Simulation summary

Calculations on an Ag-for-Si substitution (Ag_{Si}) in 4H-silicon carbide (4H structure, charge state -3, at the silicon site coordinated by 4 carbon atoms at 1.88 to 1.89 Å) with r2SCAN (remark: such values missed their lab check) yield an initial-state C 1s core-level binding energy shift relative to the pristine crystal for an atom 2.1 Å from the defect center of -2.16 eV and a ΔEB(C 1s) relative to the perfect crystal (initial state, mean of 3 atoms 2.2 Å from the defect centre) of -2.29 eV.